{"compound": "Mn1 Pt2 Sr2", "space_group": "Immm", "method": "r2SCAN", "states at Fermi level with spin-orbit coupling [per eV per atom]": 0.51}